1. K2S2 in P-62m: the study of doping limits (r²SCAN+rVV10, against HSE06's band edges) p-type doping limit above the valence-band top -0.43 eV
2. Ga2Al4CrV4SiO24 in P1: r²SCAN volume 11.7 Å³/atom
3. Ti2W5N8 in Cmmm: LDA shear modulus 89 GPa, Young's modulus 243 GPa
4. Ba6P2S3 in P-3m1: HSE theoretical least direct gap 2.01 eV
5. G-phase Sc6Ni16Ge7, C interstitial defect: r²SCAN binding energy of one added C atom 0.73 eV, volume that one added C atom takes up -0.9 Å³, change of the cell's net moment with one C atom added -1.65 μB
6. CuAlSi2N4 in I-4, (102) surface: r²SCAN+rVV10 (remark: may be polar) surface energy 2.72 J/m2
7. Ca6HfO8 in Cmmm: HSE theoretical least direct gap 5.27 eV, density 4.23 g/cm³, energy above competing phases 51 meV/atom
8. (001)-oriented Gd2Os surface in I4/mmm: r²SCAN+rVV10 surface energy 0.80 J/m2
9. (010)-oriented La2RhCu2 surface in Cmcm: RPBE (remark: on (010), next to La and Rh, at a higher saddle than the lowest, with the bond at 1.33 Å) transition-state energy for splitting N2 in RPBE 0.94 eV
10. ScCoSi in P4/nmm: r²SCAN (remark: the magnetic order is undecided) lead of parallel spins over the best other order 0.0 meV per magnetic atom
11. MgAl3PTe4 in P1: evGW0 theoretical band gap 3.16 eV
12. molybdenum tetraboride in R-3m: r²SCAN+rVV10 formation energy -0.23 eV/atom